We ran r2SCAN+rVV10 on N2S4O2 (space group P-1) and found that its shear modulus is 7 GPa and its Young's modulus is 18 GPa.
When BaAg6Mg2Ge4O12 (space group C2/m) is calculated with r2SCAN meta-GGA, the shear modulus is 52 GPa and the Young's modulus is 137 GPa.
When Li2BaTe2 (space group Pnma) is calculated with r2SCAN meta-GGA, the shear modulus is 18 GPa and the Young's modulus is 44 GPa.
When TlIn8Pb2 (space group I4/mmm) is calculated with r2SCAN meta-GGA, the shear modulus is 4 GPa and the Young's modulus is 11 GPa.
We ran r2SCAN meta-GGA on BiGa2O6 (space group P42/mnm) and found that its shear modulus is 62 GPa and its Young's modulus is 166 GPa.
When LiAgCo2O4 (space group P63/mmc) is calculated with r2SCAN+U, the shear modulus is 69 GPa and the Young's modulus is 184 GPa.
We ran r2SCAN meta-GGA on Hf5Te4 (space group I4/m) and found that its shear modulus is 37 GPa and its Young's modulus is 98 GPa.
When FeRh2O4 (space group I41/amd) is calculated with r2SCAN+U, the shear modulus is 52 GPa and the Young's modulus is 143 GPa.
When KLaNi4P4 (space group P4/nmm) is calculated with r2SCAN meta-GGA, the shear modulus is 36 GPa and the Young's modulus is 92 GPa.
We ran r2SCAN meta-GGA on Mg4Ta3W2Au5 (space group P4/mmm) and found that its shear modulus is 52 GPa and its Young's modulus is 137 GPa.
In experiments on AlSb (F-43m), the shear modulus is 32.5 GPa (isotropic average) and the Young's modulus is 83 GPa (polycrystal, 298 K). We ran r2SCAN+rVV10 on aluminum antimonide (space group P63mc) and found that its shear modulus is 32 GPa and its Young's modulus is 81 GPa.
When InGaGeAs2 (space group Imm2) is calculated with r2SCAN+rVV10, the shear modulus is 39 GPa and the Young's modulus is 98 GPa.